{"formula": "AuSn2Bi", "sg": "C2/m", "xc": "HISS", "mean atomic volume [Å³/atom]": 26}